Simulation summary

We ran PBEsol on HSE06 bands + spin-orbit coupling on rhombohedral MgO2Zn in #166 and found that its isotropic average of the electron mobility at T = 300 K is 219.7 cm2/V·s, its μ_n (⊥ c, T = 300 K) is 219.6 cm2/V·s, its μ_e along c at 300 K is 219.9 cm2/V·s, its longitudinal electron mobility (parallel to stress, 300 K) is 219.9 cm2/V·s and its mean electron mobility transverse to the applied stress at 300 K is 219.6 cm2/V·s.
When monoclinic AlCl6Rh in #5 is calculated with HSE06+D3, the cell volume per atom is 22.7 A^3/atom.
We ran r2SCAN on trigonal AlAs2In2N in #156 and found that its frequency of the lowest Γ-point optical mode (negative values denote imaginary frequencies) is 39.71 cm⁻¹.
We ran HISS+SOC on trigonal CaO6TeZr in #149 and found that its computed band gap is 5.49 eV.
When monoclinic AlGaNSb in #9 is calculated with r2SCAN (remark: doubtful), the hole effective mass (harmonic mean over directions) is 1.338 m_e.
When tetragonal AgGa2LaZn in #119 is calculated with HSE06, the DOS near E_F (about ±0.2 eV) is 0.328 states/eV per atom, the Voigt–Reuss–Hill shear modulus is 48.64 GPa, the Young's modulus (Voigt–Reuss–Hill average) is 120.5 GPa, the C11 is 145.3 GPa, the C12 is 29.37 GPa and the C13 is 54.90 GPa.
We ran optB88-vdW on Au3PS4 in Pmn21 and found that its hole effective mass (harmonic mean over directions) is 2.087 m_e.
When trigonal MgS2Zn in #156 (+3% strain along [1-100], no Poisson relaxation) is calculated with vdW-DF-cx, the strain energy is 5.627 meV/atom and the uniaxial stress σ (positive in tension) is 2.716 GPa.